Computed values

compound  symmetry  system  method  remark  result
CrTaTe₄  P2/m, no. 10  ε = +2% along [010], all other strain components zero  rev-vdW-DF2  -  mean distance to the nearest neighbour 2.733 Å; shortest distance from Ta to its first shell of neighbours 2.771 Å; longest distance from Ta to its first shell of neighbours 2.812 Å
ZrGe₂SiO₈  Cmmm, no. 65  +1.6% (001) biaxial strain, out-of-plane dimension fixed  GGA-PBEsol  -  mean distance to the nearest neighbour 1.878 Å; shortest distance from Ge to its first shell of neighbours 1.922 Å; longest distance from Ge to its first shell of neighbours 1.943 Å
ordered NbAs₀.₂₅P₀.₇₅  C2, no. 5  ε = +2.4% along [010], all other strain components zero  GGA-PBE  -  mean distance to the nearest neighbour 2.568 Å; shortest distance from P to its first shell of neighbours 2.556 Å; longest distance from P to its first shell of neighbours 2.601 Å
TiVO4  Pc  +2.25% biaxial strain in the (001) plane, other dimensions held  GGA-PBE  -  mean distance to the nearest neighbour 1.850 Å; shortest distance from V to its first shell of neighbours 1.843 Å; longest distance from V to its first shell of neighbours 2.110 Å
RbLaS₂  R3̄m, no. 166  +2% (0001) biaxial strain, out-of-plane dimension fixed  GGA-PBE  -  mean distance to the nearest neighbour 3.079 Å; shortest distance from La to its first shell of neighbours 2.949 Å; longest distance from La to its first shell of neighbours 2.949 Å
ScBi₂AlO₆  R3, no. 146  in the unit cell of ScBi₂FeO₆  GGA-PBE  -  mean distance to the nearest neighbour 2.048 Å; mean distance from the Al site to its 6 nearest neighbours 1.991 Å
SnSi4C5  P3m1  +1.5% biaxial strain in the (0001) plane, other dimensions held  GGA-PBEsol  -  mean distance to the nearest neighbour 1.914 Å; shortest distance from Sn to its first shell of neighbours 2.066 Å; longest distance from Sn to its first shell of neighbours 2.199 Å
Sc₂AlN₃  Immm, no. 71  +1% (001) biaxial strain, out-of-plane dimension fixed  r²SCAN  -  mean distance to the nearest neighbour 2.141 Å; shortest distance from Sc to its first shell of neighbours 2.176 Å; longest distance from Sc to its first shell of neighbours 2.256 Å
Sr2ZrTiO6  P4mm  on the lattice of Ba2ZrTiO6  GGA-PBE  -  mean distance to the nearest neighbour 2.106 Å; mean distance from the Sr site to its 12 nearest neighbours 2.947 Å
Ti₂NbRu₄Al  R3̄m, no. 166  +1.6% (112̄0) biaxial strain, out-of-plane dimension fixed  GGA-PBE  -  mean distance to the nearest neighbour 2.666 Å; shortest distance from Nb to its first shell of neighbours 2.683 Å; longest distance from Nb to its first shell of neighbours 2.709 Å
barium monotelluride  Fm3̄m, no. 225  in the unit cell of BaSe  r²SCAN  -  mean distance to the nearest neighbour 3.323 Å; mean distance from the Te site to its 6 nearest neighbours 3.323 Å
Co₂TiAg  Pmm2, no. 25  -  GGA-PBEsol  doubtful  mean distance to the nearest neighbour 2.505 Å; lattice constant b 3.985 Å
SnBi₂S₆  R3, no. 146  +2% (0001) biaxial strain, out-of-plane dimension fixed  PBE+D3(BJ)  -  mean distance to the nearest neighbour 2.627 Å; shortest distance from S to its first shell of neighbours 2.550 Å; longest distance from S to its first shell of neighbours 2.813 Å
ordered In₀.₇₅Ga₀.₂₅Sb₀.₂₅P₀.₇₅  R3m, no. 160  -1.5% (0001) biaxial strain, out-of-plane dimension fixed  LDA  -  mean distance to the nearest neighbour 2.446 Å; shortest distance from Sb to its first shell of neighbours 2.557 Å; longest distance from Sb to its first shell of neighbours 2.681 Å
VSnS₃Se  P2₁/m, no. 11  ε = +1.5% along [001], all other strain components zero  PBE+D3(BJ)  -  mean distance to the nearest neighbour 2.438 Å; shortest distance from Sn to its first shell of neighbours 2.544 Å; longest distance from Sn to its first shell of neighbours 2.717 Å
germanium(II) selenide  -  2D sheet  GGA-PBEsol  -  mean distance to the nearest neighbour 2.503 Å; height between the outermost atoms 2.641 Å; lattice constant a 3.945 Å; lattice constant b 4.065 Å; mean distance from the Ge site to its 5 nearest neighbours 2.774 Å